DFT results

MnSb (P63/mmc) (started as wurtzite) was studied in SevenNet-l3i5 (machine-learned potential), where its ΔE relative to P63/mmc equals 273.4 meV atom⁻¹.
Within r2SCAN, AlN (Fm-3m, cubic) (remark: doubtful: it includes the strain energy of another functional's geometry) is found to have a ΔE relative to P63/mmc of 46.61 meV atom⁻¹.
MoP (P63/mmc) (started as P63mc) was studied in PET-OMAD-S (machine-learned potential), where its ΔE relative to P63/mmc equals 43.78 meV atom⁻¹.
Within r2SCAN, BN (Fm-3m, cubic) (remark: doubtful: it includes the strain energy of another functional's geometry) is found to have a ΔE relative to P63/mmc of 1957 meV atom⁻¹.
Within LDA (VWN), FeS (Pnma, orthorhombic) (remark: doubtful: it includes the strain energy of another functional's geometry) is found to have a ΔE relative to P63/mmc of -58.07 meV atom⁻¹.
Within r2SCAN+D3(BJ), anatase-type SnO2 (I41/amd, tetragonal) (remark: doubtful: it includes the strain energy of another functional's geometry) is found to have a ΔE relative to P63/mmc of -540.4 meV atom⁻¹.
rhombohedral graphite (C) (R-3m) (started as C2/m) was studied in LDA (VWN) (remark: doubtful: it includes the strain energy of another functional's geometry), where its ΔE relative to P63/mmc equals 0.22 meV atom⁻¹.
Within revPBE+D3, Na2O (Fm-3m, cubic) is found to have a ΔE relative to P63/mmc of -94.60 meV atom⁻¹.
ordered Mg0.5Zn0.5 (Pm-3m, cubic) was studied in PBEsol (remark: doubtful: it includes the strain energy of another functional's geometry), where its ΔE relative to P63/mmc equals 15.02 meV atom⁻¹.
Within TPSS, Mg (Im-3m, cubic) (remark: doubtful: it includes the strain energy of another functional's geometry) is found to have a ΔE relative to P63/mmc of 14.90 meV atom⁻¹.
CuSn3 (Pm-3m) was studied in r2SCAN (remark: doubtful: it includes the strain energy of another functional's geometry), where its ΔE relative to P63/mmc equals 98.07 meV atom⁻¹.
Within PBEsol, C15 MgZn2 (Fd-3m) (started as R32) (remark: doubtful) is found to have a ΔE relative to P63/mmc of 1.04 meV atom⁻¹.
Within PBE, BaCO3 (C2/m, monoclinic) is found to have a ΔE relative to P63/mmc of -73.58 meV atom⁻¹.
3C-SiC (F-43m) was studied in PBE+D2 (remark: doubtful: it includes the strain energy of another functional's geometry), where its ΔE relative to P63/mmc equals -621.8 meV atom⁻¹.
fcc Cu was studied in EAM (force field), where its ΔE relative to P63/mmc equals -3.93 meV atom⁻¹.
CuSe (Fm-3m, cubic) was studied in LDA (remark: doubtful: it includes the strain energy of another functional's geometry), where its ΔE relative to P63/mmc equals 6.80 meV atom⁻¹.
Within MACE-MPA-0 (machine-learned potential), CuBa (Pm-3m, cubic) is found to have a ΔE relative to P63/mmc of 129.6 meV atom⁻¹.
Within PET-OMAD-S (machine-learned potential), TiSb (P63/mmc, hexagonal) (initially wurtzite) is found to have a ΔE relative to P63/mmc of 405.9 meV atom⁻¹.
Within PET-OMAD-S (machine-learned potential), InS (P63/mmc, hexagonal) (starting from the NiAs-type structure) (remark: doubtful: it includes the strain energy of another functional's geometry) is found to have a ΔE relative to P63/mmc of 122.3 meV atom⁻¹.
fluorite-type SiO2 was studied in rigid-ion Morse (force field), where its ΔE relative to P63/mmc equals 1134 meV atom⁻¹.
Within SevenNet-l3i5 (machine-learned potential), h-MgO (P63/mmc, hexagonal) (initially wurtzite) is found to have a ΔE relative to P63/mmc of 0.00 meV atom⁻¹.
WC-type HfN was studied in PET-OMAD-S (machine-learned potential), where its ΔE relative to P63/mmc equals 314.9 meV atom⁻¹.
Within LDA, Hf2N2S (Immm, orthorhombic) (remark: doubtful: it includes the strain energy of another functional's geometry) is found to have a ΔE relative to P63/mmc of 89.86 meV atom⁻¹.
hcp Ag (starting from hexagonal close packing) was studied in PBE (remark: doubtful: it includes the strain energy of another functional's geometry), where its ΔE relative to P63/mmc equals 2.46 meV atom⁻¹.
Li3Ag (Fm-3m) was studied in SevenNet-l3i5 (machine-learned potential), where its ΔE relative to P63/mmc equals -12.76 meV atom⁻¹.
AgCuN (P-6m2) was studied in PET-OMAD-S (machine-learned potential), where its ΔE relative to P63/mmc equals -178.7 meV atom⁻¹.
Within revTPSS, Sn (Ia-3) (remark: doubtful: it includes the strain energy of another functional's geometry) is found to have a ΔE relative to P63/mmc of 27.18 meV atom⁻¹.
wurtzite CuBr was studied in GFN1-xTB (tight binding), where its ΔE relative to P63/mmc equals -129.3 meV atom⁻¹.
cubic perovskite ZrBaO3 (initial symmetry R3m) was studied in optB86b-vdW (remark: doubtful: it includes the strain energy of another functional's geometry), where its ΔE relative to P63/mmc equals -66.78 meV atom⁻¹.
Within r2SCAN, TiGe (P63/mmc, hexagonal) (starting from the NiAs-type structure) is found to have a ΔE relative to P63/mmc of -259.8 meV atom⁻¹.
3C-GeC was studied in PBE+D3(BJ), where its ΔE relative to P63/mmc equals -507.6 meV atom⁻¹.
Within MS2, FeAs (Fm-3m, cubic) (remark: not the ground state; doubtful: it includes the strain energy of another functional's geometry) is found to have a ΔE relative to P63/mmc of 417.1 meV atom⁻¹.